Calculated properties

Ca₂MgReN₄ (Pmn2₁, #31) by r2SCAN shifted to the HSE06 gap => refractive index at 589 nm for light polarized along a 2.05, refractive index for 589 nm light polarised parallel to the b-axis 2.12, refractive index nc at 589 nm 2.33
C₂₄H₃₆N₁₀Ni (P-1, #2) by r2SCAN+rVV10 shifted to the HSE06 gap => refractive index n at 36° from [100] (λ = 589 nm) 1.69, n(589 nm) at 41° from c 1.77, principal refractive index at 589 nm (40° from b) 1.86